DFT results

| formula | symmetry | method | second-order elastic constant C44 [GPa] | νH | longitudinal wave speed cL in a polycrystal [km s⁻¹] | polycrystalline shear wave velocity [km s⁻¹] | Debye temperature (elastic) [K] |
|---|---|---|---|---|---|---|---|
| intermetallic BaAuSn | P6̄m2 | SevenNet-0 (machine-learned potential) | 12.72 | 0.357 | 2.793 | 1.316 | 138.0 |